Computed values

DFT (r2SCAN) gives Ba2MgP2 (Ibam) a mass per unit volume of 3.98 g cm⁻³, an energy relative to competing phases of -18 meV atom⁻¹ and an E_coh of 3.72 eV per atom.
DFT (r2SCAN) predicts that NiZrSe2 (P3m1) has a mass per unit volume of 5.61 g cm⁻³ and an E_coh of 4.94 eV per atom.
r²SCAN+rVV10 gives Ti2AlB2 (P63/mmc) a mass per unit volume of 4.01 g cm⁻³, an energy relative to competing phases of 20 meV atom⁻¹, an E_coh of 6.07 eV per atom and a total DOS at the Fermi energy of 0.31 per eV per atom.
r²SCAN+rVV10 gives ZrSb2 (P4/nmm) a mass per unit volume of 7.61 g cm⁻³, an energy relative to competing phases of 63 meV atom⁻¹, an E_coh of 4.46 eV per atom and a total DOS at the Fermi energy of 0.39 per eV per atom.